Within DFT-PBE, the (010) surface of Cd2SiO4 [Pbam] (14.6 Å film) is found to have a γ_surf of 1.12 J/m^2.

Within PET-OMat-S (machine-learned potential), the (100) surface of Ge5C [Imm2] (5.7 Å film) is found to have a γ_surf of 0.86 J/m^2.

The (100) surface of anti-Ruddlesden–Popper As2Ca4O (4.5 Å film) was studied in PET-MAD-S 1.6 (machine-learned potential), where its γ_surf equals 0.81 J/m^2.

Within PW91, the (110) surface of B2 AlCo [Pm-3m] (6.0 Å film) (remark: doubtful: it includes the strain energy of another functional's geometry) is found to have a γ_surf of 2.12 J/m^2.

The (100) surface of scandium aluminum nitride Sc5AlN6 [C2/m] (6.7 Å film) was studied in DFT (LDA) (remark: doubtful: it includes the strain energy of another functional's geometry), where its γ_surf equals 1.45 J/m^2.

The (10-11) surface of NaIn2 intermetallic [P6/mmm] (13.8 Å film) was studied in PET-OMat-S (machine-learned potential), where its γ_surf equals 0.28 J/m^2.

The (110) surface of Al2PAs [Pmn21] (10.2 Å film) was studied in DFT-PBEsol, where its γ_surf equals 0.78 J/m^2.

Within MACE-MPA-0 (machine-learned potential), the (11-20) surface of AsCd2Cl [P3m1] (6.7 Å film) is found to have a γ_surf of 0.11 J/m^2.

Within DFT-PBE, the (110) surface of nickel sulfide NiS [Fm-3m] (9.9 Å film) is found to have a γ_surf of 0.68 J/m^2.

Within SCAN, the (111) surface of vacancy-ordered double perovskite Cl6PdRb2 (22.7 Å film) (remark: doubtful: it includes the strain energy of another functional's geometry) is found to have a γ_surf of 0.11 J/m^2.

The (110) surface of WAl4 intermetallic [I4/m] (13.9 Å film) was studied in DFT-PBE, where its γ_surf equals 1.62 J/m^2.

The (110) surface of beta-Mg2P2O7 [C2/m] (10.0 Å film) was studied in DFT-PBE (remark: doubtful: it includes the strain energy of another functional's geometry), where its γ_surf equals 0.39 J/m^2.

Within DFT-r2SCAN, the (010) surface of TaWMo [Amm2] (9.0 Å film) is found to have a γ_surf of 3.10 J/m^2.

The (010) surface of Ca4PAsI2 [C2/m] (6.5 Å film) was studied in PET-MAD-S 1.6 (machine-learned potential), where its γ_surf equals 0.80 J/m^2.

Within DFT-PBE, the (100) surface of orthorhombic GeN2Zn (11.0 Å film) is found to have a γ_surf of 1.53 J/m^2.

The (001) surface of rock-salt CTi [Fm-3m] (17.2 Å film) was studied in DFT-PBE, where its γ_surf equals 1.68 J/m^2. Experimentally, CTi (Fm-3m) has a mean surface energy of 1.19 J/m² (polycrystal).